First-principles data

crystal	system	method	remark	vertical charge transition level above the VBM, charge 0 to +1 [eV]	Ec − E_vert(0→+1) [eV]
amorphous Y2O3	point defect Ta_Y, site-averaged	HSE06 hybrid DFT	this method missed its lab check; a learned potential made the glass	2.69	2.50